Calculated properties

Calculations on the (110) facet of Ag-Cu-In compound AgCuIn$_{6}$ in C2/m, no. 12 (thickness t = 3.9 Å) with DFT-r2SCAN (remark: doubtful: it includes the strain energy of another functional's geometry) yield a γ$_{surf}$ of 0.53 J m⁻². With SevenNet-l3i5 (machine-learned potential), we obtain for the (11$\bar{2}$0) facet of LiNbO$_{2}$ (lithium niobite) in P6$_{3}$/mmc, no. 194 (thickness t = 5.8 Å) a γ$_{surf}$ of 1.78 J m⁻². With DFT-PBE, we obtain for the (10$\bar{1}$0) facet of wurtzite lithium iodide (thickness t = 11.9 Å) a γ$_{surf}$ of 0.11 J m⁻². Calculations on the (11-20) surface of YZnPO in R-3m (9.6 Å film) with DFT-PBE (remark: doubtful: it includes the strain energy of another functional's geometry) yield a γ$_{surf}$ of 1.02 J m⁻². Calculations on the (001) facet of Ta$_{3}$Ge$_{5}$Si in C2, no. 5 (thickness t = 6.7 Å) with PET-OMat-S (machine-learned potential) yield a γ$_{surf}$ of 1.44 J m⁻². Calculations on the (10-10) surface of NiAs-type CrTe in P63/mmc (3.5 Å film) with DFT-PBE (remark: doubtful: it includes the strain energy of another functional's geometry) yield a γ$_{surf}$ of 0.35 J m⁻². With DFT-PBE, we obtain for the (001) facet of ordered Zr$_{0.5}$Ti$_{0.5}$O$_{2}$ in P2/c, no. 13 (thickness t = 5.1 Å) a γ$_{surf}$ of 1.02 J m⁻². Calculations on the (100) facet of ordered W$_{0.5}$Mo$_{0.5}$ in Cmmm, no. 65 (thickness t = 9.4 Å) with CHGNet 0.3.0 (machine-learned potential) yield a γ$_{surf}$ of 2.57 J m⁻². Calculations on the (010) facet of ordered GeS$_{0.5}$Te$_{0.5}$ in Cm, no. 8 (thickness t = 8.0 Å) with CHGNet 0.3.0 (machine-learned potential) yield a γ$_{surf}$ of 0.10 J m⁻². Calculations on the (11$\bar{2}$0) facet of alpha-nickel(II) sulfide (thickness t = 6.8 Å) with DFT-PBEsol yield a γ$_{surf}$ of 0.50 J m⁻². With AM05, we obtain for the (0001) facet of ordered In$_{0.25}$Al$_{0.75}$ in P6$_{3}$/mmc, no. 194 (thickness t = 12.8 Å) (remark: doubtful: it includes the strain energy of another functional's geometry) a γ$_{surf}$ of 0.61 J m⁻². With DFT-PBEsol, we obtain for the (11$\bar{2}$0) facet of NbSiC$_{2}$ in R3m, no. 160 (thickness t = 9.6 Å) a γ$_{surf}$ of 1.92 J m⁻². Measurements on InP (F-43m) find a surface energy of 0.86 J/m² (single crystal, (110) face, indentation bend fracture). With DFT-r2SCAN, we obtain for the (10$\bar{1}$0) facet of wurtzite indium phosphide (thickness t = 7.1 Å) a γ$_{surf}$ of 0.61 J m⁻². With PW91, we obtain for the (010) facet of hafnium niobium nitride (HfNbN$_{2}$) in C2/m, no. 12 (thickness t = 7.7 Å) (remark: doubtful: it includes the strain energy of another functional's geometry) a γ$_{surf}$ of 2.55 J m⁻². In experiments on TiO2 (rutile, P42/mnm), the mean surface energy is 2.2 J/m² (anhydrous surface). With DFT-r2SCAN, we obtain for the (100) facet of rutile (titanium dioxide) (thickness t = 11.5 Å) (remark: doubtful: it includes the strain energy of another functional's geometry) a γ$_{surf}$ of 0.99 J m⁻². Experimentally, Co (Fm-3m) has a mean surface energy of 2.282 J/m² (high temperature, near melting point). Calculations on the (111) surface of Co in Fm-3m (18.0 Å film) with WC (remark: doubtful: it includes the strain energy of another functional's geometry) yield a γ$_{surf}$ of 2.40 J m⁻². With DFT-PBEsol, we obtain for the (11$\bar{2}$0) facet of Al$_{3}$NPAs in P3m1, no. 156 (thickness t = 5.5 Å) a γ$_{surf}$ of 0.65 J m⁻². With DFT-r2SCAN, we obtain for the (11$\bar{2}$0) facet of GaAl$_{4}$PAs$_{4}$ in R3m, no. 160 (thickness t = 8.0 Å) a γ$_{surf}$ of 0.84 J m⁻². Calculations on the (010) facet of yttrium scandium nitride (YSc$_{2}$N$_{3}$) in C2/m, no. 12 (thickness t = 4.9 Å) with DFT-r2SCAN yield a γ$_{surf}$ of 2.77 J m⁻². With MACE-MPA-0 (machine-learned potential), we obtain for the (110) facet of Co-Pd-Ni compound Co$_{2}$PdNi$_{2}$ in I4mm, no. 107 (thickness t = 7.1 Å) a γ$_{surf}$ of 1.99 J m⁻². Calculations on the (010) surface of SrCl2 in Pnnm (16.6 Å film) with PET-OMAD-S (machine-learned potential) yield a γ$_{surf}$ of 0.25 J m⁻². With DFT-r2SCAN, we obtain for the (100) facet of GaAl$_{2}$SbAs$_{2}$ in I$\bar{4}$m2, no. 119 (thickness t = 6.3 Å) a γ$_{surf}$ of 0.75 J m⁻². Calculations on the (111) facet of Au-Bi compound AuBi$_{2}$ in Fm$\bar{3}$m, no. 225 (thickness t = 4.1 Å) with PW91 (remark: doubtful: it includes the strain energy of another functional's geometry) yield a γ$_{surf}$ of 0.35 J m⁻². With SevenNet-0 (machine-learned potential), we obtain for the (0001) facet of Nb-Mo compound NbMo$_{2}$ in P$\bar{3}$m1, no. 164 (thickness t = 5.6 Å) a γ$_{surf}$ of 2.98 J m⁻².